DFT results

When the reaction P2* → 2 P* on Al-terminated Al3Ti(110) is calculated with rev-vdW-DF2, the P–P distance at the transition state (breaking bond) is 2.91 Å, the magnitude of the imaginary frequency at the transition state in the rigid-slab approximation is 101 1/cm, the total net Bader charge of the adsorbed species in the TS geometry is -3.17 e and the ΔZPE‡ (forward) is -0.02 eV.